compound & symmetry & case & method & result \\
\hline
FeCoSn$_4$ & No. 97 & - & PET-OMat-S (machine-learned potential) & maximum zone-centre vibrational frequency of the computational cell 195.0 1/cm; alloy formation enthalpy from the I4/mcm parent compounds FeSn$_2$ and CoSn$_2$ 24.67 meV/atom \\
wurtzite CdO & P63mc & - & DFT-PBEsol & maximum zone-centre vibrational frequency of the computational cell 463.5 1/cm \\
AlPSeS$_2$ & No. 12 & - & rVV10 & maximum zone-centre vibrational frequency of the computational cell 477.3 1/cm; alloy formation enthalpy from the C2/m parent compounds AlPSe$_3$ and AlPS$_3$ 30.68 meV/atom \\
RbCdCl2Br & P4/mmm & - & DFT-PBEsol & maximum zone-centre vibrational frequency of the computational cell 266.4 1/cm \\
CdHg3Te4 & I-42m & - & PET-OMat-S (machine-learned potential) & maximum zone-centre vibrational frequency of the computational cell 136.1 1/cm \\
Ga$_8$Sb$_3$As$_5$ & No. 119 & - & DFT-PBEsol & maximum zone-centre vibrational frequency of the computational cell 245.1 1/cm; alloy formation enthalpy from the F$\bar{4}$3m parent compounds GaAs and GaSb 31.35 meV/atom \\
Cs$_2$Li$_2$MgZnS$_4$ & No. 21 & - & DFT-r2SCAN & maximum zone-centre vibrational frequency of the computational cell 454.8 1/cm; alloy formation enthalpy from the I$\bar{4}$m2 parent compounds CsLiMgS$_2$ and CsLiZnS$_2$ 2.714 meV/atom \\
LuIn & P4/mmm & - & PET-MAD-S 1.6 (machine-learned potential) & maximum zone-centre vibrational frequency of the computational cell 142.9 1/cm \\
ZrTiGe2O8 & Immm & - & r²SCAN+D3(BJ)-ATM & maximum zone-centre vibrational frequency of the computational cell 838.1 1/cm \\
KAlS$_2$ & No. 40 & - & SevenNet-0 (machine-learned potential) & maximum zone-centre vibrational frequency of the computational cell 488.8 1/cm \\
Cd$_5$ZnSe$_3$STe$_2$ & No. 8 & - & DFT-HSE06 & maximum zone-centre vibrational frequency of the computational cell 258.6 1/cm; alloy formation enthalpy from the Cm parent compounds Cd$_5$ZnSe$_4$Te$_2$ and Cd$_5$ZnS$_4$Te$_2$ 1.239 meV/atom \\
ScInCl$_4$Br$_2$ & No. 5 & - & HSE06+D3 & maximum zone-centre vibrational frequency of the computational cell 314.9 1/cm; alloy formation enthalpy from the C2/m parent compounds ScCl$_2$Br and InCl$_2$Br 8.742 meV/atom \\
Ag$_2$CoSnS$_4$ & No. 121 & under biaxial strain of +1.6% in the (100) plane & DFT-PBEsol & maximum zone-centre vibrational frequency of the computational cell 333.3 1/cm; largest local spin magnetic moment μ$_{spin}$ 1.929 μB; elastic strain energy 1.739 meV/atom; ⟨σ$_∥$⟩ (tension positive) 0.802 GPa \\
Ca3MgSe4 & P-43m & - & DFT-PBEsol & maximum zone-centre vibrational frequency of the computational cell 257.0 1/cm; alloy formation enthalpy from the F$\bar{4}$3m parent compounds MgSe and CaSe 19.69 meV/atom \\
Li$_2$MnSnSe$_4$ & No. 82 & biaxially strained by +3% in the (001) plane, cell otherwise fixed & DFT-r2SCAN & maximum zone-centre vibrational frequency of the computational cell 307.6 1/cm; largest local spin magnetic moment μ$_{spin}$ 4.453 μB; elastic strain energy 9.145 meV/atom; ⟨σ$_∥$⟩ (tension positive) 1.796 GPa \\
K$_2$ZnSe$_2$ & No. 71 & - & SevenNet-l3i5 (machine-learned potential) & maximum zone-centre vibrational frequency of the computational cell 188.8 1/cm \\
MgCdSe$_2$ & No. 122 & - & DFT-PBEsol & maximum zone-centre vibrational frequency of the computational cell 287.0 1/cm \\
zirconium disulphide & No. 12 & - & rVV10 & maximum zone-centre vibrational frequency of the computational cell 332.6 1/cm \\
disilicon dinitride oxide & No. 9 & - & r²SCAN+D3(BJ)-ATM & maximum zone-centre vibrational frequency of the computational cell 1016 1/cm \\
mercury(II) selenide & No. 36 & - & DFT-PBEsol & maximum zone-centre vibrational frequency of the computational cell 175.5 1/cm \\
wurtzite BP & P63mc & - & GFN1-xTB (tight binding) & maximum zone-centre vibrational frequency of the computational cell 789.0 1/cm \\
Tl$_2$GeCl$_5$Br & No. 107 & - & DFT-HSE06 & maximum zone-centre vibrational frequency of the computational cell 310.4 1/cm \\
diantimony trioxide & No. 56 & - & DFT-r2SCAN & maximum zone-centre vibrational frequency of the computational cell 715.1 1/cm \\
BaSrScSbO$_6$ & No. 8 & - & DFT-PBEsol & maximum zone-centre vibrational frequency of the computational cell 754.5 1/cm \\